First-principles data

sodium zinc orthosilicate (Pc), electrons in the conduction band; r²SCAN with spin–orbit coupling; Seebeck coefficient α for a doping density of 1e+18/cm³ at 600 K -477 uV/K; Seebeck coefficient α for a doping density of 1e+19/cm³ at 600 K -282 uV/K; Seebeck coefficient α for a doping density of 1e+20/cm³ at 600 K -112 uV/K
indium tantalate (Cmmm), p-type carriers; r²SCAN with spin–orbit coupling; max. power factor/τ (T = 300 K) 5.6 ×10¹⁰ W/(m K² s); max. power factor/τ (T = 600 K) 21 ×10¹⁰ W/(m K² s); max. power factor/τ (T = 900 K) 43 ×10¹⁰ W/(m K² s)
lithium manganese arsenate (Pnma); r²SCAN+U; phonon free energy at 50 K 69 meV/atom; phonon free energy at 100 K 67 meV/atom; phonon free energy at 200 K 58 meV/atom; phonon free energy at 298 K 41 meV/atom; phonon free energy at 600 K -46 meV/atom; phonon free energy at 1000 K -216 meV/atom
Na3IrO4 (Cmmm), at 600 K; r2SCAN meta-GGA; median group velocity vg of the heat carriers in the most thermally resistive direction 2.0 km s⁻¹; median relaxation time τ of the heat carriers in the most thermally resistive direction 2.1 ps
GeSn3Te4 (R3m); r2SCAN meta-GGA; hole Fröhlich polaron binding energy 3 meV; large-polaron binding energy for electrons 4 meV
AlBS4Zn (I-4); r2SCAN meta-GGA; maximum e33 over all directions 0.15 C/m²; maximum longitudinal piezoelectric strain coefficient 1.6 pC/N; max. shear d coefficient 4.4 pC/N; magnitude of dh 0.0 pC/N; largest longitudinal piezoelectric voltage constant 22.9 mV m/N; (k_t²)_max 0.2 %
VNiSi (Pnma); r2SCAN meta-GGA; vanadium phonon band centre 225 1/cm; nickel phonon band centre 227 1/cm; silicon phonon band centre 363 1/cm
As2O6Sr (P63/mcm), p-type carriers; HSE06 with spin–orbit coupling; Seebeck coefficient α for a doping density of 1e+18/cm³ at 600 K 877 uV/K; Seebeck coefficient α for a doping density of 1e+19/cm³ at 600 K 679 uV/K; Seebeck coefficient α for a doping density of 1e+20/cm³ at 600 K 480 uV/K; Seebeck coefficient α for a doping density of 1e+21/cm³ at 600 K 285 uV/K
Ca3MgO4 (Cmmm); r2SCAN meta-GGA; phonon free energy at 50 K 57 meV/atom; phonon free energy at 100 K 56 meV/atom; phonon free energy at 200 K 48 meV/atom; phonon free energy at 298 K 32 meV/atom; phonon free energy at 600 K -56 meV/atom; phonon free energy at 1000 K -230 meV/atom
INbO2 (Pnma), at 300 K; r²SCAN+rVV10; median group velocity vg of the heat carriers in the most thermally resistive direction 1.5 km s⁻¹; median relaxation time τ of the heat carriers in the most thermally resistive direction 76 ps
Ca2N3V (C2/c), p-type carriers; r²SCAN with spin–orbit coupling; Seebeck coefficient α for a doping density of 1e+18/cm³ at 600 K 726 uV/K; Seebeck coefficient α for a doping density of 1e+19/cm³ at 600 K 527 uV/K; Seebeck coefficient α for a doping density of 1e+20/cm³ at 600 K 331 uV/K; Seebeck coefficient α for a doping density of 1e+21/cm³ at 600 K 144 uV/K
NiAs-type nickel bismuthide; PBEsol with spin–orbit coupling; critical temperature Tc (Coulomb pseudopotential μ* = 0.10) 0.27 K; critical temperature Tc (Coulomb pseudopotential μ* = 0.16) 0.00 K
Cr2F7 (Imma); r²SCAN+U and HSE06; maximum polar-mode LO frequency ωLO 815 1/cm
bismuth indate (R3c), at 300 K; r2SCAN meta-GGA; phonon frequency below which 50% of the heat is carried for a grain size of 100 nm 53 1/cm; phonon frequency below which 90% of the heat is carried for a grain size of 100 nm 178 1/cm
C3H8ON2 (Fdd2); r²SCAN+rVV10; energy above the convex hull 96 meV/atom; cohesive energy 4.22 eV per atom; ρ_calc 1.24 g/cm^3
Ba5Nb4O15 (P-3m1); r2SCAN meta-GGA; phonon free energy at 50 K 57 meV/atom; phonon free energy at 100 K 55 meV/atom; phonon free energy at 200 K 43 meV/atom; phonon free energy at 298 K 22 meV/atom; phonon free energy at 600 K -79 meV/atom; phonon free energy at 1000 K -269 meV/atom
AgCuIn2Se2Te2 (C2); r²SCAN+rVV10; nearest-neighbour Cu–Se distance 2.43 Å; nearest-neighbour Cu–Te distance 2.57 Å; nearest-neighbour In–Se distance 2.63 Å; nearest-neighbour Ag–Se distance 2.64 Å
beta-Cu2HgI4 (I-42m); r²SCAN+rVV10; phonon free energy at 50 K 14 meV/atom; phonon free energy at 100 K 5 meV/atom; phonon free energy at 200 K -30 meV/atom; phonon free energy at 298 K -76 meV/atom; phonon free energy at 600 K -263 meV/atom; phonon free energy at 1000 K -571 meV/atom
WMoSe3S (P3m1); r²SCAN+rVV10; W RMS displacement per axis at 0 K 0.027 Å; Mo RMS displacement per axis at 0 K 0.032 Å; Se RMS displacement per axis at 0 K 0.036 Å; S RMS displacement per axis at 0 K 0.044 Å
RbFe(SeO3)(SeO4) (R-3m); r²SCAN+U (remark: has imaginary modes); softest phonon mode frequency (negative if unstable) -81 1/cm; high-frequency edge of the phonon DOS 974 1/cm
MoSe6Te2W3 (P-6m2); r2SCAN meta-GGA (remark: signs depend on the cell's orientation); d22 (SHG) 3.83 pm/V
Ga2Mg2S5 (P-3m1); r²SCAN+rVV10; Mg RMS displacement per axis at 298 K 0.104 Å; Ga RMS displacement per axis at 298 K 0.095 Å; S RMS displacement per axis at 298 K 0.095 Å
B5Be6CsNa2O15 (C2), electrons in the conduction band; HSE06 with spin–orbit coupling; Seebeck coefficient α for a doping density of 1e+18/cm³ at 900 K -561 uV/K; Seebeck coefficient α for a doping density of 1e+19/cm³ at 900 K -364 uV/K; Seebeck coefficient α for a doping density of 1e+20/cm³ at 900 K -176 uV/K
stannite Cu2ZnSiS4 (I-42m), electrons; r²SCAN with spin–orbit coupling; max. power factor/τ (T = 300 K) 6.3 ×10¹⁰ W/(m K² s); max. power factor/τ (T = 600 K) 28 ×10¹⁰ W/(m K² s); max. power factor/τ (T = 900 K) 63 ×10¹⁰ W/(m K² s)
ThPtSn (F-43m), at 300 K; r2SCAN meta-GGA; median free path of the heat carriers 17 nm; median vg (heat carriers) 1.7 km s⁻¹; median lifetime of the phonons responsible for heat conduction 10 ps
boron disulfide (P21/c), p-type carriers; r²SCAN with spin–orbit coupling; Seebeck coefficient α for a doping density of 1e+18/cm³ at 600 K 749 uV/K; Seebeck coefficient α for a doping density of 1e+19/cm³ at 600 K 551 uV/K; Seebeck coefficient α for a doping density of 1e+20/cm³ at 600 K 353 uV/K; Seebeck coefficient α for a doping density of 1e+21/cm³ at 600 K 155 uV/K
AgCuAl2Se4 (I-42m), at 300 K; r2SCAN meta-GGA; median free path of the heat carriers 25 nm; median vg (heat carriers) 2.1 km s⁻¹; median lifetime of the phonons responsible for heat conduction 11 ps
CdHg2S3 (Cmc21), at 300 K; r²SCAN+rVV10; third-order force as a percentage of the second-order force for classical thermal displacements 26; four-phonon percentage of the total scattering rate of heat-carrying phonons 40; coherences' conductivity κC as a percentage of total lattice thermal conductivity 27
Bi3FSr5 (I4/mcm), at 300 K; r²SCAN+rVV10; phonon frequency below which 50% of the heat is carried for a grain size of 100 nm 36 1/cm; phonon frequency below which 90% of the heat is carried for a grain size of 100 nm 111 1/cm
BaMnSe3Sr (Pnma), at 300 K; r²SCAN+rVV10; κ_lat 1.5 W/(m K); isotopically pure κph 1.5 W/(m K); lattice thermal conductivity including grain-boundary scattering (100 nm grains) 1.2 W/(m K); thermal diffusivity of the lattice 1.0 mm²/s; CV/V 1.41 MJ/(m³ K); heat-capacity-weighted anharmonic phonon linewidth as a percentage of frequency 1.6
lithium dihydrogen phosphite (Pna21); r2SCAN meta-GGA; maximum e33 over all directions 0.08 C/m²; maximum longitudinal piezoelectric strain coefficient 4.4 pC/N; max. shear d coefficient 8.5 pC/N; magnitude of dh 3.0 pC/N; largest longitudinal piezoelectric voltage constant 104 mV m/N; (k_t²)_max 0.3 %
strontium germanate (C2/c); r2SCAN meta-GGA; high-frequency edge of the phonon DOS 901 1/cm; highest LO phonon frequency at Γ 888 1/cm; average phonon frequency ⟨ω⟩ 346 1/cm; equivalent Debye temperature for the first phonon frequency moment 663 K; largest frequency gap in the phonon band structure 161 1/cm; ZPVE 64.3 meV/atom